Calculated properties

beta-tungsten oxide (W10O29), (10-1)-oriented surface, O termination above O, O, O, WO2, O, W, O, WO, O, WO, O, W, O, WO2, O, O, O, O, O, O, WO2, O, O and W | r²SCAN | work function: 6.53 eV